Q: What does DFT-r2SCAN give for Ca₂N₂S (C2/c)?
A: The mean distance from S to its 6 nearest neighbours is 2.800 Å.

Task: estimate the DFT-HSE06 result for the barium strontium lead sulfide BaSr₂Pb₃S₆ (C2/m).
Answer: mean distance from S to its 6 nearest neighbours 3.039 Å

Task: estimate the DFT-HSE06 result for Ba₄SeS₂Te (Pmmm).
Answer: mean distance from S to its 6 nearest neighbours 3.322 Å

Q: What does DFT-HSE06 give for Pb₄MgTeS₃Se (Cm)?
A: The mean distance from S to its 6 nearest neighbours is 2.966 Å and the mean distance from Te to its 6 nearest neighbours is 3.106 Å.

Q: What does DFT-HSE06 give for Sn₂Pb₂SeS₂Te (Cm)?
A: The mean distance from S to its 6 nearest neighbours is 3.002 Å and the mean distance from Se to its 6 nearest neighbours is 3.090 Å.

Q: What does r2SCAN+D3(BJ) give for InSbSTe₂ (C2/m)?
A: The mean distance from S to its 6 nearest neighbours is 2.920 Å.

Task: estimate the DFT-r2SCAN result for Bi₃K₃TeS₂Se₃ (Cm).
Answer: mean distance from S to its 6 nearest neighbours 3.089 Å and mean distance from Te to its 6 nearest neighbours 3.239 Å